Simulation summary

wurtzite MgTe (space group P63mc) ((0001)-plane biaxial strain: +1.5%) was studied in PBE+D3(BJ), where its conduction-band effective mass equals 0.18 m0. Within PBEsol, K3Sb2Cl9 (space group P321) is found to have a conduction-band effective mass of 0.91 m0. A 2D sheet of AuBr was studied in PBE, where its conduction-band effective mass equals 1.75 m0. ScBa2NbO6 (space group Amm2) (at the lattice parameters of ScPb2NbO6) was studied in PBE (remark: doubtful), where its conduction-band effective mass equals 1.72 m0. ordered Cd0.75Zn0.25Te (space group Cm) ((001)-plane biaxial strain: +1.5%) was studied in GLLB-SC, where its conduction-band effective mass equals 0.08 m0. RbKAl2Cl8 (space group Cmmm) was studied in PBEsol, where its conduction-band effective mass equals 0.48 m0. Within PBE, MgB2ZrO6 (space group R-3) ((0001)-plane biaxial strain: -2.25%) (remark: doubtful) is found to have a conduction-band effective mass of 2.59 m0. Within revPBE, YTaO4 (space group P21) (+2% biaxial strain in the (001) plane, other dimensions held) is found to have a conduction-band effective mass of 1.41 m0. Within rev-vdW-DF2, W2S3Te (space group P3m1) is found to have a conduction-band effective mass of 0.45 m0. Pb2Se2VO8Cl (space group P21) (applied [010]–[100] shear of +1.5%) was studied in PBEsol (remark: doubtful), where its conduction-band effective mass equals 2.07 m0. ordered ZrS1.5Se0.5 (space group P3m1) was studied in optB88-vdW, where its conduction-band effective mass equals 0.56 m0. ZnIn2Se4 (space group Aem2) was studied in PBE+D3, where its conduction-band effective mass equals 0.11 m0. ordered Cd0.25Zn0.75Se (space group P-43m) ((001)-plane biaxial strain: +1.6%) was studied in GLLB-SC, where its conduction-band effective mass equals 0.11 m0. Ge8S2Se5Te (space group Pm) (+2% uniaxial strain parallel to [100]) was studied in rev-vdW-DF2, where its conduction-band effective mass equals 0.26 m0. Within PBE, Y4MgZnSe8 (space group F-43m) (at 0.5 GPa) is found to have a conduction-band effective mass of 0.22 m0. Within PBEsol+D3, ferroelectric NaNO2 (+2% uniaxial strain parallel to [010]) is found to have a conduction-band effective mass of 2.86 m0.